{"formula": "a single Ir adatom at a close-packed step of Al(100)", "xc": "RPBE", "remark": "the same calculation in r2SCAN+rVV10 missed its lab check on metal adatoms; the adatom is metastable, as it's lower once it enters or rearranges the surface", "adsorption energy of the adatom attached to the step from the lower terrace, free-atom reference (negative = bound) [eV]": -7.557}
{"formula": "lone Mn adatom at a square-microfaceted A step on Au(111)", "xc": "RPBE", "remark": "the same calculation in r2SCAN+rVV10 missed its lab check on metal adatoms", "adsorption energy of the adatom attached to the step from the lower terrace, free-atom reference (negative = bound) [eV]": -2.950}
{"formula": "lone Fe adatom at a square-microfaceted A step on Rh(111)", "xc": "PBEsol", "remark": "the same calculation in r2SCAN+rVV10 missed its lab check on metal adatoms", "adsorption energy of the adatom attached to the step from the lower terrace, free-atom reference (negative = bound) [eV]": -5.730}